At the r2SCAN+rVV10 level, a free-standing (111) film of 5 cation layers cut from polar orthorhombic (Pca21) HfO2 (polar axis c, with 1 H2O taken up on each face per 45 Å² cell) (remark: not checked against measurements; includes the effect of the field from its faces' net charge) shows a surface excess stress per side of the slab, parallel to the 7.11 Å cell axis (negative if compressive) of 1.17 N/m, a surface excess stress per side of the slab, at right angles to the 7.11 Å cell axis (negative if compressive) of 1.42 N/m and a magnitude of the excess stress σxy per face (x along the 7.11 Å cell edge) of 0.23 N/m.